Computed values

formula, symmetry, case, theory, "calculated direct gap Eg,dir [eV]", observed
lanthanum lutetium aluminum oxide LaLuAl2O6, No. 51, "(010)-plane biaxial strain: -3.6%, cell clamped out of plane", PBE+D3(BJ), 4.246, -
rutile TiO2, P42/mnm, +0.75% biaxial strain in the (001) plane, DFT (PBEsol), 1.882, "unstrained TiO2 (rutile, P42/mnm): smallest direct gap = 3.2 eV"
Cd2GeSiO6, No. 146, uniaxially strained by +1.6% along [0001], r2SCAN meta-GGA, 2.721, -
Ga5P4Sb, No. 82, -, DFT (PBE), 1.478, -
cesium indium hafnium oxide CsInHf2O6, No. 123, at a pressure of 3 GPa, HSE06@PBE, 1.749, -
lanthanum zirconium titanium oxide La2ZrTiO7, No. 36, -, DFT (PBEsol), 3.143, -
W2MoO9, Cmmm, +0.5% biaxial strain in the (001) plane, DFT (PBE), 0.972, -
lithium metathioborate, No. 160, at a pressure of 2 GPa, PBE0@PBE, 2.964, -
Cd3Zn3Se2Te4, No. 156, uniaxially strained by +3% along [1-100], PBE+D3(BJ), 0.147, -
Zn4S3Se, No. 156, -, HSE06@PBE, 2.730, -
silver bismuth chloride AgBiCl4, -, "2D sheet, uniaxial strain of +4% parallel to the shortest primitive vector, no Poisson relaxation", DFT-LDA, 1.374, -
Cd2SnGeO6, No. 146, at a pressure of 8 GPa, r2SCAN meta-GGA, 1.643, -
magnesium cadmium zinc selenide MgCd2ZnSe4, No. 82, +2.4% equibiaxial strain in (001), HSE06@PBE, 1.779, -
yttrium scandium indium nitride YScInN3, No. 44, in the unit cell of YScGaN3, DFT (PBEsol), 1.624, -
wolframite-type magnesium tungstate, No. 13, -, PBE0@PBE, 5.921, "band gap = 4.06 eV (wolframite, direct, optical absorption)"
GeC4Si3, No. 156, -, GW (G0W0@PBE), 3.567, -